{"formula": "orthorhombic AcLuTe3", "sg": "#63", "xc": "HISS", "lowest optical phonon frequency at Γ (imaginary shown as negative) [cm^-1]": 42.75}
{"formula": "cubic LiHfIrSn", "sg": "#216", "xc": "PET-OMAD-S (machine-learned potential)", "lowest optical phonon frequency at Γ (imaginary shown as negative) [cm^-1]": 135.6}
{"formula": "trigonal Y2ZrN3", "sg": "#164", "case": "at 4 GPa", "xc": "r²SCAN", "lowest optical phonon frequency at Γ (imaginary shown as negative) [cm^-1]": 136.5}
{"formula": "AgGaC4N4", "sg": "P-43m", "xc": "GGA-PBEsol", "lowest optical phonon frequency at Γ (imaginary shown as negative) [cm^-1]": 45.09, "mean clamped-ion dielectric constant": 2.413, "n∞ (orientational average)": 1.553, "extraordinary minus ordinary refractive index": 0.000}